DFT results

## cubic AlCuO2 [Fd-3m, cubic]
r²SCAN results
calculated density: 5.61 g/cc
energy relative to competing phases: 402 meV/atom
cohesion energy: 5.18 eV atom⁻¹
expt.: AlCuO2 (delafossite, R-3m): density 5.06 g/cm³